1. Ru(tmm)(CO)3 adsorbed on Ru(10-15) precovered with 8.9 NH per nm², 1.69 nm² cell, tmm: trimethylenemethane: rev-vdW-DF2 (remark: this method missed its lab check on clean surfaces; it may split as it lands) change in adsorption energy relative to the clean surface (positive = weaker binding) 2.80 eV
2. Ir(PF3)4 adsorbed on Ir(111) precovered with 3.7 N per nm², 1.61 nm² cell: r2SCAN+rVV10//rev-vdW-DF2 (remark: the same calculation in rev-vdW-DF2 missed its lab check on clean surfaces; an adsorbed state may be short-lived; it binds differently on the clean surface) change in adsorption energy relative to the clean surface (positive = weaker binding) 0.99 eV
3. HCO on the (321) surface of molybdenum precovered with 1.2 C<sub>6</sub>H<sub>6</sub> species per nm², slab area 1.67 × 10⁻¹⁴ cm² per cell: optB88-vdW//rev-vdW-DF2 (remark: the same calculation in rev-vdW-DF2 missed its lab check on clean surfaces; the clean surface's cell may differ in width) change in adsorption energy relative to the clean surface (positive = weaker binding) -0.01 eV